When Ba3Sc2O6 (space group I4/mmm) (on the lattice of Ba3In2O6) is calculated with GGA-PBEsol, the directional harmonic mean hole mass ⟨1/mh*⟩⁻¹ is 1.367 mₑ.
We ran GGA-PBEsol on Li2VNbO6 (lithium vanadium niobium oxide) (space group R3) (on the lattice of Li2TaNbO6) and found that its directional harmonic mean hole mass ⟨1/mh*⟩⁻¹ is 2.393 mₑ.
We ran PBE+D3(BJ) on MgSnO2 (magnesium tin oxide) (space group P4mm) (remark: doubtful) and found that its directional harmonic mean hole mass ⟨1/mh*⟩⁻¹ is 1.643 mₑ.
When Sc2InAlGaN5 (space group Cm) (+3% biaxial strain in the (001) plane) is calculated with GGA-PBE, the directional harmonic mean hole mass ⟨1/mh*⟩⁻¹ is 0.754 mₑ, the E_strain is 21.04 meV per atom and the avg. in-plane stress (+ = tension) is 9.637 GPa.
We ran GGA-PBEsol on Ga3AlP4 (space group P3m1) and found that its directional harmonic mean hole mass ⟨1/mh*⟩⁻¹ is 0.287 mₑ.
We ran GGA-PBEsol on SrZrO3 (strontium zirconium oxide) (space group Pm-3m) (at 20 GPa) (remark: doubtful) and found that its directional harmonic mean hole mass ⟨1/mh*⟩⁻¹ is 1.140 mₑ.
We ran GGA-PBE on zircon LuVO4 (+4.5% uniaxial strain along [001], other dimensions held) and found that its directional harmonic mean hole mass ⟨1/mh*⟩⁻¹ is 4.172 mₑ, its E_strain is 21.12 meV per atom and its uniaxial normal stress (compression negative) is 10.64 GPa.
We ran WC on CsPbClI2 (space group Pmmm) (at 3 GPa) and found that its directional harmonic mean hole mass ⟨1/mh*⟩⁻¹ is 0.319 mₑ.
We ran TPSS on ordered Ge0.25Si0.75O2 (space group Cmmm) and found that its directional harmonic mean hole mass ⟨1/mh*⟩⁻¹ is 1.254 mₑ.
We ran GGA-PBE on MgO (magnesium oxide) (space group R-3m) and found that its directional harmonic mean hole mass ⟨1/mh*⟩⁻¹ is 1.522 mₑ.
When a freestanding sheet of GeSe is calculated with DFT-LDA, the directional harmonic mean hole mass ⟨1/mh*⟩⁻¹ is 0.280 mₑ.
We ran GGA-PBE on SiO2 (space group P6222) (-4.5% uniaxial strain along [1-100]) and found that its directional harmonic mean hole mass ⟨1/mh*⟩⁻¹ is 2.308 mₑ.
We ran DFT-LDA on InGaS2 (space group P63mc) (-1.5% biaxial strain in the (0001) plane) and found that its directional harmonic mean hole mass ⟨1/mh*⟩⁻¹ is 0.330 mₑ.
We ran GGA-PBEsol on Pb3ZrHf2O9 (lead zirconium hafnium oxide) (space group P4/mmm) (remark: doubtful) and found that its directional harmonic mean hole mass ⟨1/mh*⟩⁻¹ is 0.466 mₑ.
We ran GGA-PBEsol on Ba3Mn2O8 (barium manganese oxide) (space group R-3m) (+0.5% uniaxial strain along [0001]) (remark: doubtful) and found that its directional harmonic mean hole mass ⟨1/mh*⟩⁻¹ is 4.505 mₑ.
We ran GGA-PBEsol on ScPb2SbO6 (space group P4/mmm) (-2% uniaxial strain along [110]) and found that its directional harmonic mean hole mass ⟨1/mh*⟩⁻¹ is 0.526 mₑ, its E_strain is 4.558 meV per atom and its uniaxial normal stress (compression negative) is -5.385 GPa.
When TiSi3O8 (space group R3m) (-4.5% uniaxial strain along [1-100]) is calculated with GGA-PBEsol, the directional harmonic mean hole mass ⟨1/mh*⟩⁻¹ is 1.401 mₑ, the E_strain is 13.07 meV per atom and the uniaxial normal stress (compression negative) is -4.671 GPa.
We ran GGA-PBEsol on Ba2ZrTiO6 (space group P4/mmm) (at 8 GPa) (remark: doubtful) and found that its directional harmonic mean hole mass ⟨1/mh*⟩⁻¹ is 1.184 mₑ.
We ran mBJ on ordered Zr0.75Ti0.25O2 (space group Amm2) (at 4 GPa) (remark: doubtful) and found that its directional harmonic mean hole mass ⟨1/mh*⟩⁻¹ is 2.086 mₑ.
When YScBN3 (space group Imm2) is calculated with GGA-PBEsol (remark: doubtful), the directional harmonic mean hole mass ⟨1/mh*⟩⁻¹ is 1.155 mₑ.
We ran r2SCAN meta-GGA on Ba3Ti2SnO9 (barium titanium tin oxide) (space group Cmmm) (remark: doubtful) and found that its directional harmonic mean hole mass ⟨1/mh*⟩⁻¹ is 1.240 mₑ.
We ran GGA-PBE on HfGeSi2O8 (space group Pmmm) and found that its directional harmonic mean hole mass ⟨1/mh*⟩⁻¹ is 1.826 mₑ.
When SnMgGe2N4 (space group Cm) is calculated with GGA-PBE, the directional harmonic mean hole mass ⟨1/mh*⟩⁻¹ is 0.804 mₑ.
When Ca2TiSnO6 (calcium titanium tin oxide) (space group P4/mmm) (at 12 GPa) is calculated with r2SCAN meta-GGA (remark: doubtful), the directional harmonic mean hole mass ⟨1/mh*⟩⁻¹ is 1.075 mₑ.